{"compound": "MoHCp adsorbed on Mo(110)", "method": "rev-vdW-DF2", "shortest adsorbate-surface Mo-Mo bond length [Å]": 2.42, "smallest bond length between C of the adsorbate and Mo of the surface [Å]": 2.15, "smallest bond length between H of the adsorbate and Mo of the surface [Å]": 1.87, "longest C-C bond length in the adsorbate [Å]": 1.49, "internal Mo-C bond length of the adsorbate [Å]": 2.52, "internal Mo-H bond length of the adsorbate [Å]": 1.88}